Computed values

* BC₈, two-dimensional (2D) nanosheet, far pair: RPBE (remark: doubtful) E_vac − E_F 5.4 eV
* Ru₅Pt₃ (space group P-6m2): PBEsol density of electronic states g(E) within roughly 0.4 eV on either side of the Fermi level 1.034 states/eV per atom